First-principles data

crystal	symmetry	system	method	remark	result
aqueous oxidation of the Si-Si bond of SiH2-SiH2 in the ring SiH2(SiH2)3 (a cluster model of amorphous silicon) by HO2⁻	-	+3 explicit H₂O, c(etchant) = 1 mol/L, stepwise oxidation, alternative to the most favorable path found	DLPNO-CCSD(T)/CBS//B3LYP-D4 plus ωB97M-V/SMD solvation	this method missed its lab check	ΔG‡(25 °C, largest rise from reactants or any earlier minimum) 33.5 kJ mol⁻¹
beta-silicon nitride	P6₃/m, no. 176	Pt interstitial (Ptᵢ), neutral defect, directionally averaged	r2SCAN + T-matrix and Boltzmann transport	this method missed its lab check; may not be converged in the phonon mesh; the change in the bonds probably reaches beyond the atoms calculated; this method makes the pure crystal's conductivity far too high	phononic thermal conductivity at room temperature with 1 × 10¹⁷ defects per cubic centimeter 203 W/m·K; lattice thermal conductivity κ_L (300 K, 1e18 defects/cm³) 197 W/m·K; κ_lat(300 K) at a defect concentration of 1×10¹⁹ cm⁻³ 175 W/m·K; lattice thermal conductivity at room temperature for a defect concentration of 1 × 10²⁰ cm⁻³ 103 W/m·K; lattice thermal conductivity κ_L (300 K, 1e21 defects/cm³) 28.0 W/m·K